Calculated properties

1. Co2GaGe in Fm-3m, neutral v(Ge), 32-atom cell: r2SCAN meta-GGA (remark: doubtful) net μ_spin per cell 9.882 Bohr magnetons
2. CsScS2 in R3m, neutral v(S) (site 1 of 2), 28-atom cell: r2SCAN+rVV10 (remark: doubtful: the moment doesn't fit the electron count, so bands are partly filled on this k-mesh) net μ_spin per cell 0.979 Bohr magnetons, maximum site-projected spin moment 0.071 Bohr magnetons